First-principles data

At the r2SCAN+rVV10 level, SiPCl (space group P3̄m1, #164) shows a density-of-states mass of the electrons of 2.38 mₑ, an electron mass in the lightest direction of 0.23 mₑ, an electron mass in the heaviest direction of 5.57 mₑ, an electrons' distance to the next band at their edge of 0.16 eV, a density-of-states mass of the holes of 2.40 mₑ and a hole mass in the lightest direction of 0.66 mₑ.
According to HSE06, Ra₂SrF₆ (space group P6̄2m, #189) has a calculated least direct gap of 8.05 eV, a density of 6.79 g/cm³ and an energy above competing phases of 62 meV/atom.
At the PBE level, KTe₃ (space group Cmcm, #63) shows a density of 4.51 g/cm³, an energy above competing phases of 68 meV/atom, a cohesive energy of 2.42 eV/atom and a states at Fermi level of 0.46 per eV per atom.
According to PBEsol, LaRh5Pd2Ga9 (space group I4mm) has a mean linear thermal expansion at 300 K in the full quasi-harmonic approximation by PBEsol of 13.1 10⁻⁶/K and a share of the other modes' expansion at 300 K that stiffening modes cancel, by PBEsol of 0.0 %.
According to HSE06, Na₂TlBO₃ (space group Pmmn, #59) has a calculated band gap of 3.7 eV.
According to r2SCAN, NaBeP (space group P4/nmm, #129) has a density of 2.22 g/cm³, an energy above competing phases of 25 meV/atom and a cohesive energy of 3.32 eV/atom.
According to r2SCAN, KTiSbO₅ (space group Cc, #9) has a volume of 14 Å³/atom.
According to r2SCAN, from the Fermi surface, TiCo₃ (space group I4/mmm, #139) has a mean plasma frequency of 4.67 eV.
According to PBEsol, MgPdAg (space group P4mm, #99) has a resistivity at 300 K of 4 μΩ cm.
According to r2SCAN+rVV10, Rb₂CuHCl₆ (space group I4/mmm, #139) has a volume of 24 Å³/atom.
According to r2SCAN+rVV10, for the best-conducting or the mean polarisation, BeTeCl₂ (space group I4̄m2, #119) has an energy of the lowest plasmon for the best-conducting or the mean polarisation of 3.54 eV.
At the rev-vdW-DF2 level, IrTe₃ (space group R3̄c, #167) shows a formation energy of -0.2 eV/atom.
At the r2SCAN level, Li₄Y₃Ni₄Sb₄ (space group P4̄3m, #215) shows a density of 6.37 g/cm³, an energy above competing phases of 130 meV/atom, a cohesive energy of 3.86 eV/atom and a states at Fermi level of 0.29 per eV per atom.
According to a calculation of effective masses (r2SCAN on HSE06's structure, without spin-orbit coupling), K₃OCl (space group Pm3̄m, #221) has a mean hole mass of 1.87 mₑ, a density-of-states mass of the electrons of 0.45 mₑ, an electron mass in the lightest direction of 0.45 mₑ, an electron mass in the heaviest direction of 0.45 mₑ, an electrons' distance to the next band at their edge of 1.92 eV and a density-of-states mass of the holes of 5.95 mₑ.
At the r2SCAN+rVV10 level, TlYS2 (space group R-3m) shows a density-of-states mass of the electrons of 2.20 mₑ, an electron mass in the lightest direction of 0.68 mₑ, an electron mass in the heaviest direction of 1.17 mₑ, an electrons' distance to the next band at their edge of 0.19 eV, a density-of-states mass of the holes of 0.41 mₑ and a hole mass in the lightest direction of 0.20 mₑ.
According to r2SCAN+rVV10, CuIn2S3I (space group Cm) has a density of 4.82 g/cm³, an energy above competing phases of 51 meV/atom and a cohesive energy of 3.49 eV/atom.
According to HSE06, Li₅AgAs₂ (space group Pm, #6) has a magnetic moment of 0.0 μB/atom.
At the r2SCAN level, GdP5 (space group P21/m) shows a density of 4.17 g/cm³ and a cohesive energy of 4.13 eV/atom.
According to PBEsol with the coupling to phonons, Ti₂MoB₂ (space group P4/mbm, #127) has a Sommerfeld coefficient γ of 7.93 mJ/(mol K²).
According to r2SCAN+rVV10, KAlSiS₄ (space group I222, #23) has a formation energy of -1.2 eV/atom.
At the r2SCAN+rVV10 level, BaCaAs₂O₇ (space group P1̄, #2) shows a calculated band gap of 4.6 eV.
According to r2SCAN+rVV10, from the optical spectrum, Ca2Tl2N (space group P-3m1) (wavelength: 633, thickness: 10) has a plasma energy of the free electrons of 3.53 eV.
At the r2SCAN level, Ti₃O₂S₄ (space group C2/m, #12) shows a formation energy of -2.1 eV/atom.
At the r2SCAN level, PbTiGeO₅ (space group C2/c, #15) shows a density of 6.50 g/cm³, an energy above competing phases of 5 meV/atom and a cohesive energy of 5.47 eV/atom.
At the HSE06 level, ThCl₃ (thorium trichloride) (space group P6₃/m, #176) shows a density of 4.85 g/cm³.
According to HSE06, Tl₃OCl (space group R3̄, #148) has a calculated least direct gap of 1.95 eV and a density of 7.58 g/cm³.
At the r2SCAN level, LiMgPdAl (space group F4̄3m, #216) shows a formation energy of -0.6 eV/atom.
According to HSE06, K₅V₃F₂₀ (space group P1̄, #2) has a calculated least direct gap of 3.69 eV.
At the r2SCAN+rVV10 level, TlPbTe₂F₂ (space group P2₁/m, #11) shows a least plasma energy over polarisations of 0.08 eV, a share of sunlight that a flat surface absorbs of 38 %, a plasmonic quality −ε1/ε2 at 1550 nm of 4.89, a reflectance at 1550 nm of 70 % and a contrast of the reflectance between polarisations at 1550 nm of 77 points.
According to a calculation of effective masses (r2SCAN on HSE06's structure, without spin-orbit coupling), K2LuScS4 (space group R-3m) has a mean hole mass of 0.86 mₑ, a density-of-states mass of the electrons of 2.56 mₑ, an electron mass in the lightest direction of 0.76 mₑ, an electron mass in the heaviest direction of 3.11 mₑ, an electrons' distance to the next band at their edge of 0.59 eV and a density-of-states mass of the holes of 1.76 mₑ.
According to the Bethe-Salpeter equation (on r2SCAN's bands), Cs2NaBiCl6 (space group Fm-3m) has a binding energy of the lowest singlet exciton by the Bethe-Salpeter equation of 1.076 eV, a height of the first bright exciton above the lowest singlet of 0.000 meV, a total oscillator strength of the first bright exciton of 1.73 per nm³ and a height of the lowest singlet exciton above the lowest triplet of 810.6 meV.
According to PBEsol, Li9Hg (space group R-3m) (wavelength: 555, thickness: 10) has a yellowness b* of 9, a chroma C* of 10, a share of sunlight that a flat surface absorbs of 12 %, a transmittance of daylight through a film 10 nm thick of 70 %, a width of the hyperbolic range of photon energy of 0.00 eV and a contrast of the reflectance between polarisations at 555 nm of 2 points.